First-principles data

In-Ga-Zn oxide (amorphous, 2:1:2 metal atomic ratio), Ga atom (bonded to 5 O at 1.88 to 2.11 Å), defect-free, quenched sample 3 | LAK on r2SCAN geometries (remark: such values missed their lab check; a learned potential made the glass; the sign means little, as η is near 1) | quadrupole coupling C_Q of ⁷¹Ga -3.4 MHz
amorphous form of InGaZnO4, Ga atom (bonded to 4 O; 2.56 Å from the defect) at interstitial H (charge -1; as a hydroxyl; nearest metals Zn at 2.5 Å, Ga at 2.6 Å, Ga at 2.6 Å, Zn at 2.7 Å and In at 3.0 Å) | r2SCAN (remark: such values missed their lab check; a learned potential made the glass; it may ionize in a larger cell; metals trap two of the electrons, and in HSE06 such forms are almost never as stable as charge +1; includes a lasting rearrangement of the glass) | quadrupole coupling C_Q of ⁷¹Ga 7.9 MHz | field-gradient asymmetry η 0.47
In-Ga-Zn oxide (amorphous, 1:2:1 metal atomic ratio), Ga atom (bonded to 4 O; 3.91 Å from the defect) at an O vacancy (charge +2; the missing O was bonded to 1 In, 1 Ga and 1 Zn; nearest metals Zn at 2.1 Å, Ga at 2.7 Å, In at 2.9 Å, Zn at 3.4 Å and Ga at 3.5 Å) | r2SCAN (remark: such values missed their lab check; a learned potential made the glass; includes a lasting rearrangement of the glass) | quadrupole coupling C_Q of ⁷¹Ga -17.3 MHz | field-gradient asymmetry η 0.83
amorphous In-Ga-Zn oxide (In:Ga:Zn = 1:4:1), Ga atom (bonded to 5 O at 1.83 to 2.18 Å), defect-free, quenched sample 1 | r2SCAN with semicore states (remark: such values missed their lab check; a learned potential made the glass) | quadrupole coupling C_Q of ⁷¹Ga -26.2 MHz
In-Ga-Zn oxide (amorphous, 3:1:1 metal atomic ratio), Ga atom (bonded to 4 O and 1 H; to 4 O without the defect; 1.83 Å from the defect) at an O vacancy holding two H (charge 0; as two H on metals; the missing O was bonded to 1 In and 3 Zn; nearest metals Zn at 1.9 Å, Zn at 2.1 Å, In at 2.1 Å, Zn at 2.8 Å and Zn at 3.3 Å) | HSE06 on r2SCAN geometries (remark: such values missed their lab check; a learned potential made the glass) | quadrupole coupling C_Q of ⁷¹Ga -23.8 MHz
In-Ga-Zn oxide (amorphous, 2:3:1 metal atomic ratio), Ga atom (bonded to 4 O at 1.81 to 1.87 Å), defect-free, quenched sample 1 | LAK on r2SCAN geometries (remark: such values missed their lab check; a learned potential made the glass) | quadrupole coupling C_Q of ⁷¹Ga 18.5 MHz
In-Ga-Zn oxide (amorphous, 2:2:1 metal atomic ratio), Ga atom (bonded to 4 O at 1.83 to 1.86 Å), defect-free, quenched sample 2 | LAK on r2SCAN geometries (remark: such values missed their lab check; a learned potential made the glass; the sign means little, as η is near 1) | quadrupole coupling C_Q of ⁷¹Ga 13.8 MHz
In-Ga-Zn oxide (amorphous, 1:3:2 metal atomic ratio), Ga atom (with a share of the trapped electrons; neighbours O at 1.84, 1.88 and 1.92 Å; nearest metal In at 2.65 Å; 4.57 Å from the defect) at interstitial H (charge -1; as a hydroxyl; nearest metals Ga at 2.4 Å, Zn at 2.5 Å, Zn at 2.5 Å, Zn at 2.7 Å and Ga at 2.7 Å) | LAK on r2SCAN geometries (remark: such values missed their lab check; a learned potential made the glass; metals trap two of the electrons, and in HSE06 such forms are almost never as stable as charge +1; includes a lasting rearrangement of the glass; the sign means little, as η is near 1) | quadrupole coupling C_Q of ⁷¹Ga 12.6 MHz | field-gradient asymmetry η 0.95
In-Ga-Zn oxide (amorphous, 3:2:1 metal atomic ratio), Ga atom (bonded to 4 O; 3.42 Å from the defect) at interstitial H (charge -1; as H on metal; nearest metals Zn at 1.8 Å, In at 1.9 Å, Ga at 2.9 Å, Zn at 3.1 Å and In at 3.1 Å) | HSE06 on r2SCAN geometries (remark: such values missed their lab check; a learned potential made the glass; usually not the lowest form at this charge) | quadrupole coupling C_Q of ⁷¹Ga -21.9 MHz
amorphous In-Ga oxide (In:Ga = 1:1), Ga atom (bonded to 4 O at 1.79 to 1.93 Å), defect-free, quenched sample 2 | r2SCAN with semicore states (remark: such values missed their lab check; a learned potential made the glass) | quadrupole coupling C_Q of ⁷¹Ga 23.6 MHz
In-Ga-Zn oxide (amorphous, 1:3:6 metal atomic ratio), Ga atom (bonded to 4 O; 2.21 Å from the defect) at interstitial H (charge -1; as H on metal; nearest metals Ga at 1.7 Å, Zn at 1.8 Å, Ga at 2.2 Å, Ga at 2.6 Å and In at 3.5 Å) | r2SCAN (remark: such values missed their lab check; a learned potential made the glass; usually not the lowest form at this charge) | quadrupole coupling C_Q of ⁷¹Ga 11.4 MHz | field-gradient asymmetry η 0.62
amorphous Ga2O3, Ga atom (bonded to 4 O; 2.86 Å from the defect) at an O vacancy holding one H (charge -1; as H on metal; the missing O was bonded to 3 Ga; nearest metals Ga at 1.7 Å, Ga at 1.9 Å, Ga at 2.2 Å, Ga at 2.7 Å and Ga at 3.2 Å) | LAK on r2SCAN geometries (remark: such values missed their lab check; a learned potential made the glass; metals trap two of the electrons, and in HSE06 such forms are almost never as stable as charge +1) | quadrupole coupling C_Q of ⁷¹Ga 27.0 MHz